First-principles data

Within rev-vdW-DF2, CHNH(a) → CNH(a) + H(a) on the Ru(10-15) facet is found to have a C-H bond length in the transition state (breaking bond) of 1.52 Å, an imaginary frequency of the transition state (magnitude, rigid slab) of 750 cm⁻¹, a q_ads(TS), net Bader charge of -0.75 e and a ZPE(TS) − ZPE(reactant state) of -0.11 eV. Ti(CH3CH(CH3)O)(NH)* → Ti(NH)* + CH3CH(CH3)O* on the N/Ti-terminated TiN(100) surface was studied in harmonic transition-state theory on rev-vdW-DF2 (remark: this method missed its lab check on barriers), where its log10(kf/s⁻¹) at 200 °C equals -10.1, its log10(kf/s⁻¹) at 300 °C equals -6.2, its log10(kf/s⁻¹) at 400 °C equals -3.4 and its log10 of the reverse rate constant in s⁻¹ at 300 °C, per site at unit coverages equals 6.9. CHOH(a) → COH(a) + H(a) on the Co(0001) facet was studied in harmonic transition-state theory on rev-vdW-DF2 (remark: this method missed its lab check on barriers; no saddle was found on the path), where its log10(kf/s⁻¹) at 200 °C equals 12.0, its log10(kf/s⁻¹) at 300 °C equals 12.4, its log10(kf/s⁻¹) at 400 °C equals 12.6 and its log10 of the reverse rate constant in s⁻¹ at 300 °C, per site at unit coverages equals 5.2. Within PBE0-D3(BJ)//ωB97X-D3(BJ), the gas-phase dissociative ionization e⁻ + Zr(NH2)(NMe2) → Zr(NH2) + NMe2⁺ + 2 e⁻ (remark: not checked against measurements; a ground state's spin is unsure; the ion is taken intact, though it has a lower isomer) is found to have a minimum energy thermochemically required for the reaction at 0 K of 12.52 eV. Within RPBE ΔSCF on r2SCAN+rVV10 geometries, an O atom (bonded to C, and to Ru of the surface; one of 3 alike) of intact adsorbed tricarbonyl(1,3-cyclohexadiene)ruthenium on clean RuAl(110) (coverage 1.00 per nm²) (remark: not checked against measurements) is found to have a core-level O 1s binding-energy shift (relative to O bonded to C in gaseous Ru(chd)(CO)3, after adding the adsorbate-free surface's work function) of -3.47 eV. Within r2SCAN+rVV10, a Cl atom (bonded to Al) of intact adsorbed AlMe2Cl on (101) surface of α-cristobalite SiO2 bearing 2.4 trimethylsiloxy and 2.4 OH groups per square nanometer (coverage 0.61 per nm²) (remark: one of several forms of this termination) is found to have a bond length d(Cl-Al) of 2.16 Å and a height relative to the topmost heavy atom of the surface before adsorption of -2.3 Å. The reaction O-H* + Hf(MeCp)2Me2 → O-Hf(MeCp)2Me* + CH4 (Hf(MeCp)2Me2 = dimethylbis(methylcyclopentadienyl)hafnium) on non-crystalline Al2O3 with 7.2 surface OH groups per square nanometer (2.22 nm² cell) was studied in HSE06-D3(BJ)//r2SCAN+rVV10 (remark: r2SCAN+rVV10 missed its lab check on barriers; one patch of a glass that a learned potential made; the slab has a lower form), where its ETS relative to the separated reactants equals -0.83 eV. F segregant at the Ta-terminated Cu(111)/WC-type TaN(0001) coincidence interface (most stable interstitial site, one solute atom per 0.66 nm², matched at 4:3 surface cells, rotated by 30°, TaN strained by -0.6% and -0.6%) was studied in r2SCAN meta-GGA (remark: not checked against measurements; an idealized interface, with no sites tried inside the TaN; the two sides sheared, so it depends on the coverage), where its solute segregation energy, referenced to a substitutional site in bulk Cu (negative values favour segregation) equals -0.45 eV. Within r2SCAN meta-GGA, the 24 In atoms in low-density a-InGaZnO4 (ρ = 5.53 g/cm³) (defect-free, quenched sample 3) (remark: such values missed their lab check, which had only other elements; a learned potential made the glass) is found to have a mean absolute ¹¹⁵In NQCC (C_Q) over all In nuclei of 188 MHz, a mean absolute ¹¹⁵In quadrupolar coupling constant C_Q over the 9 sites coordinated by 5 O atoms of 217 MHz and a mean absolute ¹¹⁵In quadrupolar coupling constant C_Q over the 13 sites coordinated by 6 O atoms of 171 MHz. A surface N atom (bonded to 5 Ta; level with the surface's top heavy atom; one of 4 alike) of adsorbate-free cubic-phase TaN(100) with structural distortion was studied in RPBE ΔSCF on r2SCAN+rVV10 geometries (remark: its lab check passed, but had no case like this; the thin slab distorts; the surface is metastable, as it has a lower form; the slab is probably too thin, so it may be 0.4 eV off), where its BE(N 1s) relative to the Fermi edge with single-line experimental calibration equals 397.67 eV and its N 1s core-level shift with respect to the substrate line equals -0.78 eV. Within HSE06 (relaxed in HSE06), the nitrogen-on-oxygen substitutional defect in amorphous indium-gallium-zinc oxide (In:Ga:Zn molar ratio of 1:2:1) (at an O site originally bonded to Ga at 1.84 Å, Zn at 1.92 Å, In at 2.10 Å) (remark: a learned potential made the glass; not checked against measurements, and a related check on crystals missed; one site in one model; includes a lasting rearrangement of the glass) is found to have a reaction energy for filling the oxygen vacancy with ½N2 (charge state 0 → -1, Fermi level at the CBM, negative if favorable) of -0.04 eV and a reaction energy for filling the oxygen vacancy with ½N2 (charge state +2 → -1, Fermi level at the CBM, negative if favorable) of -0.19 eV. the reaction MoCp(CO)2(NO)* + H* → Mo(CO)2(NO)* + CpH* on Mo(110) precovered with 4.6 H per nm² (1.75 nm² cell) was studied in rev-vdW-DF2 (remark: this method missed its lab check on clean surfaces' barriers; the barrier may be too high, as the path starts above the reactants' lowest state; the path may rise further; only an estimate, as no saddle converged; further bonds break past the saddle), where its reaction barrier referenced to the separately adsorbed reactants equals 3.51 eV. Within scalar-relativistic r2SCAN, a single gas-phase pair of neutral Be and Ni atoms (lowest electronic state found, relative to the separate atoms) (remark: not checked against measurements) is found to have an interaction energy at a separation of 0.1 Å of 8025.4 eV, an interaction energy at a separation of 0.125 Å of 5603.4 eV, an interaction energy at a separation of 0.15 Å of 4091.8 eV, an interaction energy at a separation of 0.2 Å of 2349.6 eV, an interaction energy at a separation of 0.25 Å of 1440.6 eV and an interaction energy at a separation of 0.3 Å of 933.2 eV. A Ge atom (bonded to 4 Ge at 2.44 to 2.47 Å; 7.6 Å into the Ge from the interface) in a stack of Al2O3 on (001) germanium was studied in HSE06 ΔSCF (remark: atoms' shifts narrowly missed their lab check; one small model of the interface), where its Ge 2p binding energy shift relative to the average inside the Ge layer equals 0.00 eV. A Zn atom (bonded to 4 O at 1.95 to 2.15 Å) in Ga-Zn-O in the amorphous phase (Ga:Zn at. ratio 1:2) (defect-free, quenched sample 1) was studied in r2SCAN with semicore states (remark: such values missed their lab check; a learned potential made the glass), where its QCC C_Q for Zn-67 equals 24.8 MHz. Within DD-r2SCAN, a phosphorus atom occupying a silicon lattice site in hafnon (hafnium silicate) (net spin 1 μB at charge 0 and 0 μB at charge -1) (remark: one charge is never the lowest (negative U); it has rearranged away from the named sites; one vibration describes it poorly; such values missed their lab check) is found to have an electron–phonon coupling strength (Huang–Rhys factor) in charge state 0, from the geometry of charge state -1 of 46, a 1D effective phonon energy ħΩ, charge 0, 0/-1 CCD of 67 meV, an electron–phonon coupling strength (Huang–Rhys factor) in charge state -1, from the geometry of charge state 0 of 47, a 1D effective phonon energy ħΩ, charge -1, 0/-1 CCD of 51 meV and an emission bandwidth at 0 K for hole capture by a center of charge -1 of 0.57 eV. Within HSE06-D3(BJ)//r2SCAN+rVV10, the reaction Ge2H6 → GeH2(GeH3)* + H* on 2×1 reconstruction of the Si0.5Ge0.5 (100) surface terminated with one chlorine per dimerized atom (1.22 nm² cell) (remark: r2SCAN+rVV10 missed its lab check on barriers; a lower, reacted state exists; one random arrangement of the alloy) is found to have an activation barrier from the adsorbed state of 1.64 eV. trimethylgallium (TMGa) on clean Ta(110) (coverage 0.81 per nm², intact) was studied in r2SCAN+rVV10 (remark: at best metastable, as a reacted form is lower in r2SCAN+rVV10), where its shortest adsorbate–surface Ga–Ta distance equals 2.75 Å, its shortest adsorbate–surface C–Ta distance equals 2.35 Å, its shortest adsorbate–surface H–Ta distance equals 2.11 Å, its largest change in Ga–C bond distance upon adsorption equals 0.203 Å and its largest change in C–H bond distance upon adsorption equals 0.049 Å. the reaction SiHOH* → SiOH* + H* on Si-terminated tetragonal MoSi2(112) was studied in harmonic transition-state theory on optB88-vdW//rev-vdW-DF2 (remark: the same calculation in rev-vdW-DF2 missed its lab check on barriers), where its log10(kf/s⁻¹) at 200 °C equals 4.8, its log10(kf/s⁻¹) at 300 °C equals 6.2 and its log10(kf/s⁻¹) at 400 °C equals 7.1. MoO2Cl2 adsorbed on a full inhibitor layer of 1,2-ethanedithiol (bound by ethanedithiol + NH2* → C2H5S2* + NH3; 3.4 per nm²) on a-Si3N4 surface bearing 4.3 NH2 groups and 4.3 NH groups per nm² (1.16 nm² cell) was studied in transition-state theory on ωB97M-V//r2SCAN+rVV10 (remark: not checked against measurements; one patch of a glass that a learned potential made; the reference layer relaxed to a lower form; the slab has a lower form; with estimated vibrations), where its activation energy for molecular desorption from the Arrhenius equation at 400 °C equals 0.68 eV, its log10 of the rate coefficient for molecular desorption in s⁻¹ at 250 °C equals 11.2 and its log10 of the rate coefficient for molecular desorption in s⁻¹ at 400 °C equals 12.7. the gas-phase dissociative ionization e⁻ + InMe2(PH3) → InMe(PH3)⁺ + CH3 + 2 e⁻ was studied in PBE0-D3(BJ)//ωB97X-D3(BJ) (remark: not checked against measurements), where its minimum energy thermochemically required for the reaction at 0 K equals 7.91 eV. One impact of a neutral 5 eV Ar atom on graphite(0001) (incident at 45° from the normal, on a line that passes 1.90 Å from C at the top and 0.92 Å from C at the top, slab at 0 K, depths below the host's highest atom, negative above it) was studied in r2SCAN molecular dynamics (remark: the total energy wasn't well conserved; one trajectory, not a mean), where its projectile kinetic energy Ek at time 80.6 fs equals 2.48 eV, its projectile kinetic energy Ek at time 98.8 fs equals 2.65 eV, its projectile kinetic energy Ek at time 117 fs equals 2.73 eV, its projectile kinetic energy Ek at time 135.2 fs equals 2.75 eV and its projectile kinetic energy Ek at time 153.3 fs equals 2.76 eV. an added carbon atom in amorphous W2N (in one cell, at the highest saddle of the easiest endless path, with nearby atoms W 2.04, W 2.05, W 2.09, W 2.13, W 2.50 Å away, without zero-point energy) was studied in PBEsol on rescaled r2SCAN geometries (remark: not checked against measurements; for H in metallic glasses such barriers are mostly above the measured ones; a learned potential made the glass), where its activation energy of permeation (per atom, from diamond) equals 1.90 eV and its activation energy for diffusion equals 3.39 eV. Within ωB97M-V//ωB97X-D3(BJ), the gas-phase dissociative electron attachment e⁻ + SiEt3 → SiEt2⁻ + C2H5 (remark: not checked against measurements) is found to have a minimum energy thermochemically required for the reaction at 0 K of 1.96 eV.